- Ge1 Si5 in #146, neutral germanium vacancy defect (Vac_Ge) (site 1 of 2), Si-rich limit, 48-atom supercell: MACE-MPA-0 (machine-learned potential) ΔE_f 2.7 eV
- Re1 S1 Te1 in #2: LDA electron effective mass 1.13 m0